Simulation summary

crystal & symmetry & method & ρ [g/cm3] & ΔE vs. competing phases [meV per atom] & cohesion energy [eV/atom] \\
\hline
antiperovskite Sr3SbN & Pm-3m & r²SCAN+rVV10 & 4.81 & -105 & 3.85 \\
hexagonal AlH$_{6}$LiMg & P6$_{3}$ & r²SCAN & 1.15 & 64 & 2.51 \\